{"compound": "β-Si3N4(0001), bare and reconstructed", "system": "one impact of a neutral 25 eV N atom, perpendicular impact on a slab at 0 K, lateral offsets of 1.78 Å from N lying 0.8 Å below the uppermost host atom and 0.46 Å from Si lying 1.9 Å below it, depth negative above that atom", "method": "r2SCAN molecular dynamics", "remark": "one trajectory, not a mean", "E_kin of the slab at 0.5 fs [eV]": 0.00, "E_kin of the slab at 3.9 fs [eV]": 0.00, "E_kin of the slab at 7.3 fs [eV]": 0.01, "E_kin of the slab at 10.7 fs [eV]": 0.05, "E_kin of the slab at 14.8 fs [eV]": 1.86, "E_kin of the slab at 15.3 fs [eV]": 3.45}
{"compound": "bare α-quartz SiO2(0001), closed by siloxane bridges", "system": "one impact of a neutral 25 eV Kr atom, incident along the normal, aimed at a point 0.1 Å from the highest Si atom, on a line that passes 1.57 Å from O at the top and 1.51 Å from O 0.1 Å below the top, slab at 0 K, depths below the host's highest atom, negative above it", "method": "r2SCAN molecular dynamics", "remark": "one trajectory, not a mean", "E_kin of the slab at 1.3 fs [eV]": 0.00, "E_kin of the slab at 9.8 fs [eV]": 0.00, "E_kin of the slab at 18.4 fs [eV]": 0.04, "E_kin of the slab at 29.1 fs [eV]": 1.43, "E_kin of the slab at 35 fs [eV]": 5.10, "E_kin of the slab at 64.9 fs [eV]": 11.91}
{"compound": "monoclinic HfO2(-111) after fluorination to a coverage of 18.3 F/nm²", "system": "one impact of a neutral 25 eV Ar atom, angle of incidence 30° (normal = 0°), 1.02 Å from F 1.2 Å above the top and 1.97 Å from F 1.0 Å above the top, 0 K, depth below the topmost host atom, negative for positions above it", "method": "r2SCAN molecular dynamics", "remark": "the total energy wasn't well conserved; one trajectory, not a mean", "E_kin of the slab at 1.2 fs [eV]": 0.00, "E_kin of the slab at 7.1 fs [eV]": 0.00, "E_kin of the slab at 13 fs [eV]": 0.00, "E_kin of the slab at 18.9 fs [eV]": 0.03, "E_kin of the slab at 25 fs [eV]": 1.05, "E_kin of the slab at 27.5 fs [eV]": 2.76}
{"compound": "silicon (111) terminated atop every surface silicon atom by hydrogen, with 5.2 hydrogen per nm² exchanged for chlorine", "system": "one impact of a neutral 50 eV Ar atom, projectile launched perpendicular to the surface, aimed to miss chlorine at height 2.0 Å by 1.16 Å and silicon at depth 0.1 Å by 1.16 Å, 0 K substrate, negative depths lie above the highest host atom", "method": "r2SCAN molecular dynamics", "remark": "one trajectory, not a mean", "E_kin of the slab at 484.4 fs [eV]": 10.30, "E_kin of the slab at 525.1 fs [eV]": 10.48}
{"compound": "hydroxylated α-Al2O3 (0001) slab with 15.3 bridging OH per square nanometre", "system": "one impact of a neutral 25 eV Ar atom, impinging normally, impact parameters 1.44 Å (H, 0.8 Å above the top) and 0.95 Å (O, at the top), slab 0 K, depth below the host's uppermost atom, negative if above", "method": "r2SCAN molecular dynamics", "remark": "the total energy wasn't well conserved; one trajectory, not a mean", "E_kin of the slab at 265.1 fs [eV]": 6.41}
{"compound": "pristine W(110)", "system": "one impact of a neutral 25 eV H atom, normally incident, aimed 0.87 Å from a top-layer W atom and 0.84 Å from one 2.1 Å deep, substrate temperature 0 K, depths relative to the highest substrate atom, negative above it", "method": "r2SCAN molecular dynamics", "remark": "one trajectory, not a mean; leaves out the loss to the electrons, which may be larger", "E_kin of the slab at 5.6 fs [eV]": 0.09, "E_kin of the slab at 6.5 fs [eV]": 0.09, "E_kin of the slab at 18.3 fs [eV]": 0.50, "E_kin of the slab at 31.6 fs [eV]": 0.98, "E_kin of the slab at 37.7 fs [eV]": 1.00, "E_kin of the slab at 43.8 fs [eV]": 1.15}
{"compound": "GaN(0001) surface with Cl at three-quarter coverage with respect to the top Ga layer", "system": "one impact of a neutral 25 eV Ar atom, along the surface normal, aiming point 0.1 Å from the uppermost Ga atom, trajectory missing Cl 1.8 Å above the top by 1.78 Å and Cl 1.8 Å above the top by 1.85 Å, 0 K slab, depth d > 0 below the host's highest atom, d < 0 above it", "method": "r2SCAN molecular dynamics", "remark": "the total energy wasn't well conserved; one trajectory, not a mean", "E_kin of the slab at 41.8 fs [eV]": 8.55, "E_kin of the slab at 46.4 fs [eV]": 11.53, "E_kin of the slab at 138.4 fs [eV]": 9.04, "E_kin of the slab at 220.3 fs [eV]": 7.64, "E_kin of the slab at 270.8 fs [eV]": 6.70, "E_kin of the slab at 338.2 fs [eV]": 6.00}
{"compound": "initially bare TiN(100), after 5.6 exchanges per nm² of N for O", "system": "one impact of a neutral 25 eV Ar atom, 0° incidence (along the surface normal), flight line 1.02 Å from O at the top and 1.35 Å from Ti 0.2 Å beneath the top, slab temperature 0 K, depth = distance below the highest host atom, negative if above", "method": "r2SCAN molecular dynamics", "remark": "one trajectory, not a mean", "E_kin of the slab at 241.5 fs [eV]": 7.11}
{"compound": "Mo(110)-(2×1)-O, 0.5 ML O in threefold hollow sites", "system": "one impact of a neutral 35 eV Ar atom, θ_i = 0°, aim point 0.1 Å off the centre of the largest gap between the top atoms, impact parameters 1.57 Å to Mo (0.1 Å below the top) and 1.60 Å to Mo (0.1 Å below the top), T = 0 K, depth zero at the host's topmost atom and positive inward", "method": "r2SCAN molecular dynamics", "remark": "one trajectory, not a mean", "E_kin of the slab at 1 fs [eV]": 0.00, "E_kin of the slab at 6 fs [eV]": 0.00, "E_kin of the slab at 11 fs [eV]": 0.00, "E_kin of the slab at 16 fs [eV]": 0.01, "E_kin of the slab at 21.1 fs [eV]": 0.10, "E_kin of the slab at 27.8 fs [eV]": 1.70}
{"compound": "AlN(0001) with every top Al capped, three quarters by NH2 and one quarter by NH3", "system": "one impact of a neutral 25 eV Ar atom, along the surface normal, aiming point 0.1 Å from the uppermost Al atom, trajectory missing H 0.6 Å above the top by 0.75 Å and H 0.5 Å above the top by 0.90 Å, 0 K slab, depth d > 0 below the host's highest atom, d < 0 above it", "method": "r2SCAN molecular dynamics", "remark": "the total energy wasn't well conserved; one trajectory, not a mean", "E_kin of the slab at 1.2 fs [eV]": 0.00, "E_kin of the slab at 7.1 fs [eV]": 0.00, "E_kin of the slab at 13 fs [eV]": 0.16, "E_kin of the slab at 20.3 fs [eV]": 4.05, "E_kin of the slab at 32.4 fs [eV]": 13.60, "E_kin of the slab at 56.9 fs [eV]": 9.83}
{"compound": "monolayer of WSe2", "system": "one impact of a neutral 25 eV Ar atom, incident along the normal, on a line that passes 1.12 Å from Se at the top and 1.16 Å from W 1.7 Å below the top, slab at 0 K, depths below the host's highest atom, negative above it", "method": "r2SCAN molecular dynamics", "remark": "one trajectory, not a mean", "E_kin of the slab at 1.2 fs [eV]": 0.00, "E_kin of the slab at 7.1 fs [eV]": 0.00, "E_kin of the slab at 13 fs [eV]": 0.00, "E_kin of the slab at 19.2 fs [eV]": 0.11, "E_kin of the slab at 26.4 fs [eV]": 1.70, "E_kin of the slab at 39.6 fs [eV]": 7.13}
{"compound": "bare p(2×2)-reconstructed Si0.5Ge0.5(100) surface with buckled dimers", "system": "one impact of a neutral 5 eV H atom, normally incident, aimed 0.80 Å from a top-layer Ge atom and 1.81 Å from one 1.5 Å deep, substrate temperature 0 K, depths relative to the highest substrate atom, negative above it", "method": "r2SCAN molecular dynamics", "remark": "one trajectory, not a mean", "E_kin of the slab at 10.4 fs [eV]": 0.23, "E_kin of the slab at 12.3 fs [eV]": 0.22, "E_kin of the slab at 18.4 fs [eV]": 0.20, "E_kin of the slab at 23.8 fs [eV]": 0.20, "E_kin of the slab at 31.4 fs [eV]": 0.20, "E_kin of the slab at 37.5 fs [eV]": 0.17}